* Si on the Mo site at the (103)[010] symmetric tilt grain boundary in C11b MoSi2, substituting on the most compressed Mo site, one antisite atom per 0.99 nm²: r²SCAN (remark: not checked against measurements) segregation energy from substitutional solution in the MoSi2 bulk (negative when the solute is bound) 0.07 eV